Calculated properties

| Crystal | Symmetry | Case | Theory | Remark | Result |
|---|---|---|---|---|---|
| V4Mo3Co | P4/mmm | - | r2SCAN+rVV10 | - | density of states within about 0.4 eV of the Fermi level 0.799 states/eV per atom; spin polarisation near the Fermi level 20.73 %; largest spin moment on one atom 1.520 μB |
| Hf4SiN2 | Cmcm | - | HSE12s | - | density of states within about 0.4 eV of the Fermi level 0.302 states/eV per atom |
| MoPd5 | Cmmm | neutral Pd vacancy (site 2 of 3), 36-atom cell | LDA | - | density of states within about 0.4 eV of the Fermi level 0.963 states/eV per atom |
| Pd2NiAu | P4/mmm | mercury on the gold site (Hg_Au), 1 out of 8 | PBEsol | - | density of states within about 0.4 eV of the Fermi level 1.115 states/eV per atom; net spin moment of the cell 10.16 μB; largest spin moment on one atom 0.849 μB |
| Fe2Ga2S5 | - | sheet | HSE06 | doubtful: the cells may be in different spin or electronic states, so their differences needn't come from the stated change | density of states within about 0.4 eV of the Fermi level 0.000 states/eV per atom |
| CuAl2-type dichromium boride | - | titanium on the chromium site (Ti_Cr), 1 out of 16 | r2SCAN | - | density of states within about 0.4 eV of the Fermi level 0.734 states/eV per atom |
| Ta2TiO6 | P42/mnm | - | vdW-DF-cx+U | - | density of states within about 0.4 eV of the Fermi level 0.428 states/eV per atom; spin polarisation near the Fermi level -7.61 %; largest spin moment on one atom 0.901 μB |
| Hf3Si2 | P4/mbm | Mo substituting for Si, 1 in 12 | AM05 | - | density of states within about 0.4 eV of the Fermi level 0.675 states/eV per atom |